Task: estimate the r²SCAN + a Boltzmann size-effect model result for D022 TaAl₃ (J ∥ [11̄0] on (111), single crystal, diffuse surfaces with p = 0, Strukturbericht D0_22) (remark: not checked against measurements; its bulk resistivity comes from a calculation that missed its lab check).
Answer: ρ_film (5 nm, 295 K) 81.8 micro-ohm cm, ρ_film (10 nm, 295 K) 55.8 micro-ohm cm and ρ_film (20 nm, 295 K) 40.6 micro-ohm cm